| Formula | Space group | System | Theory | Work function [eV] |
|---|---|---|---|---|
| (110)-oriented Au2AgZn surface | P4/mmm | 6.3 Å slab | r2SCAN | 4.6 |
| (10-10)-oriented Pd6AlSn2 surface | P-62m | 12.1 Å slab | SG4 | 4.5 |
| Pd3Te | I-4 | (110) surface, 14.4 Å film | HSE06 | 4.7 |
| gadolinium chromate(V) | - | slab cut parallel to the (110) plane, thickness ≈ 10 Å, Se substituted for the outermost O | PBEsol | 5.1 |
| (110)-oriented TiV2Ir surface | Ama2 | 5.9 Å slab | HSE06 | 4.0 |
| LaZn2GaGe | Imm2 | (010) surface, 6.4 Å film | HSE06 | 4.0 |
| PtAg | - | (10-11) film, about 9 Å thick ({20-21} on the underlying hexagonal axes) | PBEsol | 4.8 |
| (001)-oriented Ti2Nb surface | I4/mmm | 8.7 Å slab | r2SCAN | 3.3 |